DFT results

ωB97X-D3(BJ) gives the encounter complex of SnCl2 and GeH2 preceding the gas-phase insertion that yields Sn(GeH2Cl)Cl (singlet spin state) a d(Sn–Cl) for the bond broken by the reaction of 2.53 Å, a MBO of the Sn–Cl bond that breaks in the reaction of 0.58, a Sn–Ge distance (bond formed in the reaction) of 3.17 Å, a Mayer bond order of the new Sn–Ge bond made by the reaction of 0.27, a Ge–Cl distance (bond formed in the reaction) of 2.41 Å and a Mayer bond order of the new Ge–Cl bond made by the reaction of 0.55. ωB97X-D3(BJ) gives the transition state of the gas-phase protolysis SnCl2 + CH3C(O)OH → Sn(CH3C(O)O)Cl + HCl (singlet-state reaction) a r(Sn–Cl) for the bond being broken of 2.99 Å, a breaking-bond Sn-Cl MBO of 0.26, a r(H–O) for the bond being broken of 1.71 Å, a breaking-bond H-O MBO of 0.06, a d(Sn–O) of the forming bond of 2.14 Å and a MBO(Sn···O) for the bond being formed of 0.74. ωB97X-D3(BJ) predicts that the transition state of the gas-phase ligand exchange SnCl2 + SiF4 → SnClF + SiClF3 (singlet path, step 1 of 2) has a d(Sn–Cl) for the bond broken by the reaction of 2.55 Å, a MBO of the Sn–Cl bond that breaks in the reaction of 0.56, a d(Si–F) for the bond broken by the reaction of 1.74 Å, a MBO of the Si–F bond that breaks in the reaction of 0.76, a Sn–F distance (bond formed in the reaction) of 2.23 Å and a Mayer bond order of the new Sn–F bond made by the reaction of 0.28. ωB97X-D3(BJ) predicts that SnCl2(g) + (CH3)2NNH2(g) → Sn(CH3N(CH3)NH)Cl(g) + HCl(g) has a d(Sn-Cl) for the reacting bond of reactant 1 of 2.35 Å, a BO_Mayer(Sn–Cl) of the reacting bond in reactant 1 of 1.01, a Sn partial charge in the first reactant (Hirshfeld scheme) of 0.49 e, a bond distance d(H–N) (reactant 2, reacting bond) of 1.01 Å and a Mayer bond order of the reacting H-N bond in the second reactant of 0.99. ωB97X-D3(BJ) gives the gas-phase protolysis Sn(N(CH3)2)4 + HCl → Sn(N(CH3)2)3Cl + HN(CH3)2 a d(Sn–Cl) of the new bond in the first product of 2.35 Å, a Sn–Cl Mayer bond order in the first product (new bond) of 0.95, a Hirshfeld partial charge on the Sn atom of the first product of 0.64 e, a length of the newly formed H–N bond in the second product of 1.01 Å and a MBO(H–N) for the new bond in the second product of 0.98.